Computed values

L12 LaPb3 (#221) by PBE (remark: doubtful: the k-mesh, or the interpolation on it, may be too coarse) -> density of states within about 0.2 eV of the Fermi energy 0.697 states/eV per atom, mean carrier speed at the Fermi energy 4.969 10⁵ m/s
BiInNiZn (#156), +1.5% biaxial strain parallel to (0001) by LDA -> density of states within about 0.2 eV of the Fermi energy 0.387 states/eV per atom, mean carrier speed at the Fermi energy 8.131 10⁵ m/s, avg. in-plane stress (+ = tension) 2.221 GPa